First-principles data

When La3Pd3Pt (space group Imm2) is calculated with DFT-r2SCAN, the mean Bader charge (La) is 1.49 e, the mean Bader charge (Pd) is -1.07 e and the mean Bader charge (Pt) is -1.27 e.
We ran DFT-HSE06 on Li4FeWTe2O12 (space group P1) and found that its sizes of the largest moments within atomic spheres (Fe) is 4.01 μB and its sizes of the largest moments within atomic spheres (W) is 0.37 μB.
When Cs3MgBr5 (space group I4/mcm) is calculated with r2SCAN+rVV10, the volume is 38.5 Å³ per atom.
When PtRhF6 (space group P-1) is calculated with DFT-r2SCAN, the magnetic moment is 0.00 μB per atom.
When LaYAu4 (space group P4/mmm) is calculated with DFT-r2SCAN, the resistivity times mean free path along worst axis is 16.0 ×10⁻¹⁶ Ω m².
We ran r2SCAN+U+rVV10 shifted to the HSE06 gap on SrPbMn2Cl8 (space group I-4m2) and found that its onset of direct absorption at 1 per μm is 4.78 eV, its calculated onset above band gap is 0.04 eV, its onset of direct absorption at 10 per μm is 5.07 eV, its direct absorption at 589 nm is 0.00 per μm and its efficiency of an ideal solar cell 0.5 μm thick by direct absorption is 0.0 %.
When ScGa2Si (space group P4/mmm) is calculated with DFT-r2SCAN, the nearest neighbours (Ga–Ga) is 2.80 Å and the nearest neighbours (Sc–Si) is 2.80 Å.
We ran DFT-r2SCAN on HfFe4Zn (space group F-43m) and found that its reflectance (450 nm) is 48 %, its reflectance (550 nm) is 58 %, its reflectance (633 nm) is 53 % and its reflectance (650 nm) is 55 %.
When Mg3Rh2PtZn3 (space group P-62m) is calculated with DFT-r2SCAN, the formation energy is -0.44 eV per atom.
When Y2Ru2Zn2C (space group C2/m) is calculated with DFT-r2SCAN, the nearest neighbours (Ru–C) is 1.87 Å, the nearest neighbours (Zn–Zn) is 2.52 Å and the nearest neighbours (Y–C) is 2.59 Å.
We ran r2SCAN+U+rVV10 on CsAgVBr6 (space group C2) and found that its formation energy is -0.99 eV per atom.
When Ru2CuZn (space group P4mm) is calculated with DFT-r2SCAN, the wavelength (dip in reflectance) is 620 nm and the reflectance (dip in reflectance) is 63 %.
When C9H11CdClN6O (space group P-1) is calculated with r2SCAN+rVV10, the field gradient Vzz (Cd) is 5.78 ×10²¹ V/m², the field gradient's asymmetry (Cd) is 0.66, the field gradient Vzz (O) is -12.3 ×10²¹ V/m², the field gradient's asymmetry (O) is 0.65, the quadrupole coupling size (O) is 7.58 MHz and the highest NQR line (O) is 2.13 MHz.
We ran DFT-r2SCAN on Mg6AgAu3 (space group P21/m) and found that its plasma frequency is 6.26 eV, its rms Fermi velocity is 9.99 ×10⁵ m/s, its resistivity times mean free path is 13.2 ×10⁻¹⁶ Ω m², its lowest plasma frequency is 5.83 eV, its highest plasma frequency is 6.85 eV and its resistivity times mean free path along best axis is 11.1 ×10⁻¹⁶ Ω m².
When Mo6GeSi (space group Pm-3) is calculated with DFT-r2SCAN, the nearest neighbours (Mo–Mo) is 2.43 Å, the nearest neighbours (Mo–Si) is 2.74 Å and the nearest neighbours (Mo–Ge) is 2.75 Å.
We ran DFT-r2SCAN on Sc2IrGa (space group P4/mmm) and found that its resistivity times mean free path along worst axis is 29.5 ×10⁻¹⁶ Ω m².